DFT results

formula, space group, case, theory, result
Sr2IrCd, Cm, +2.25% biaxial strain in the (001) plane, r2SCAN, density of states N(E) averaged over approximately EF ± 0.2 eV 0.683 states/eV per atom; average Fermi velocity 4.184 10⁵ m/s; ΔE vs. the undeformed cell 11.56 meV/atom; mean in-plane stress σ∥ (positive = tensile) 2.188 GPa
GeNb3C3Sn, #25, +1.5% equibiaxial strain in (001), r2SCAN-L, density of states N(E) averaged over approximately EF ± 0.2 eV 0.500 states/eV per atom
Sc2MoAl2Ga, C2/m, -, r2SCAN+SOC, density of states N(E) averaged over approximately EF ± 0.2 eV 0.705 states/eV per atom
1T-hafnium(IV) telluride, -, external pressure of 1.5 GPa, LDA, density of states N(E) averaged over approximately EF ± 0.2 eV 0.321 states/eV per atom; average Fermi velocity 5.942 10⁵ m/s
SnPtS3Te, #156, -, HSE06, density of states N(E) averaged over approximately EF ± 0.2 eV 0.184 states/eV per atom
SnSi4C, #44, -, r2SCAN+SOC, density of states N(E) averaged over approximately EF ± 0.2 eV 0.116 states/eV per atom
PrIrPt, #74, "ε_[100] = -1%, uniaxial", MVS, density of states N(E) averaged over approximately EF ± 0.2 eV 0.907 states/eV per atom; near-EF spin polarization 38.83 %; max. atomic spin moment ms 2.017 Bohr magnetons
dinickel germanide, #194, -1% equibiaxial strain in (11-20), HSE06, density of states N(E) averaged over approximately EF ± 0.2 eV 0.411 states/eV per atom; ΔE vs. the undeformed cell 1.721 meV/atom; mean in-plane stress σ∥ (positive = tensile) -2.379 GPa
HfTa2, P6/mmm, -, r2SCAN, density of states N(E) averaged over approximately EF ± 0.2 eV 1.061 states/eV per atom; average Fermi velocity 3.821 10⁵ m/s; Drude plasma energy ħω_p averaged over directions 5.340 eV; Drude ħω_p (ab-plane component) 5.471 eV; Drude plasma frequency for light polarized along c 5.068 eV; ρ0λ averaged over transport directions 8.841 10⁻¹⁶ Ω m²
La3Sn2Ga, #164, -, LDA, density of states N(E) averaged over approximately EF ± 0.2 eV 0.786 states/eV per atom
Mg2Pt, #140, lattice parameters set to Mg2Ni values, TPSS, density of states N(E) averaged over approximately EF ± 0.2 eV 0.257 states/eV per atom
NbVFe, #74, -1.2% equibiaxial strain in (010), BLYP, density of states N(E) averaged over approximately EF ± 0.2 eV 1.264 states/eV per atom
LaZnPN, #160, -, SOGGA, density of states N(E) averaged over approximately EF ± 0.2 eV 0.917 states/eV per atom; average Fermi velocity 2.518 10⁵ m/s
NiPdZn2As2, #115, -, WC, density of states N(E) averaged over approximately EF ± 0.2 eV 0.348 states/eV per atom
Na2Rh, Fm-3m, -, optB88-vdW, density of states N(E) averaged over approximately EF ± 0.2 eV 2.070 states/eV per atom; average Fermi velocity 1.179 10⁵ m/s; near-EF spin polarization -70.63 %; c11 31.21 GPa; c12 20.15 GPa; c44 -0.50 GPa
SrAuIn2Ge, #107, -, WC, density of states N(E) averaged over approximately EF ± 0.2 eV 0.273 states/eV per atom